- NbAl₃ (niobium trialuminide) (I4/mmm), D0₂₂, [100] uniaxial-stress tension (transverse and shear stresses zero): r2SCAN (remark: not checked against measurements; approximate; only a few wavevectors were tested) true stress at the onset of the first instability (soft phonon mode) 24.4 GPa, engineering strain at which the crystal first becomes unstable in tension 14.5 %
- RuSi (Pm-3m), in uniaxial strain normal to (100), lateral lattice held: r2SCAN (remark: not checked against measurements; run without spin, though a magnetic state lies lower at the highest stress; approximate; only a few wavevectors were tested) true stress at the onset of the first instability (soft phonon mode) 34.5 GPa, engineering strain at which the crystal first becomes unstable in tension 9.2 %
- SiO₂ (silicon(IV) oxide) (P4₁2₁2), low-cristobalite structure, pulled along [001], all other stress components zero: r2SCAN (remark: not checked against measurements; very rough; only a few wavevectors were tested) true stress at the onset of the first instability (soft phonon mode) 1.46 GPa, engineering strain at which the crystal first becomes unstable in tension 3.3 %
- TaAl₃ (tantalum trialuminide) (I4/mmm), D0_22, uniaxial-stress compression along [110], lateral stresses relaxed to zero: r2SCAN (remark: not checked against measurements; approximate; only a few wavevectors were tested) true stress at the onset of the first instability (soft phonon mode) 74.5 GPa, compressive engineering strain at first instability 12.9 %